DFT results

SrYBi2 (R-3m) was studied in r2SCAN+rVV10, where its permittivity at 633 nm (ε1) equals 2.1 and its permittivity at 633 nm (ε2) equals 8.1.
Within r2SCAN, Cr2Ni5Rh2 (C2/m) is found to have a states at the Fermi level per eV per atom of its element (Cr 3d) of 1.07, a states at the Fermi level per eV per atom of its element (Ni 3d) of 1.08 and a states at the Fermi level per eV per atom of its element (Rh 4d) of 0.86.